{"compound": "ScNi2B4 (scandium nickel boride)", "space_group": "Immm", "method": "r²SCAN", "volume magnetization μ_0M [T]": 0.036, "spin polarization at E_F [%]": 11}
{"compound": "WMoSe4", "space_group": "Cmm2", "method": "r2SCAN+rVV10", "m_e* along b [mₑ]": 0.63, "a-axis electron effective mass [mₑ]": 0.72, "c-axis electron effective mass [mₑ]": 0.95}
{"compound": "Bi7Ta3O18 (bismuth tantalum oxide)", "space_group": "P1", "method": "r2SCAN shifted to the HSE06 gap + spin-orbit coupling", "long-wavelength index of refraction": 2.37, "ε_inf": 5.62, "real refractive index (589 nm)": 2.48, "long-wavelength birefringence": 0.067, "birefringence Δn at 589 nm": 0.073, "V-number": 17}
{"compound": "Ba-Ag-In compound Ba2Ag3In2", "space_group": "Cmcm", "method": "r²SCAN", "Re ε_r at 633 nm wavelength": -2.5, "imaginary part of the dielectric constant at a wavelength of 633 nm": 18}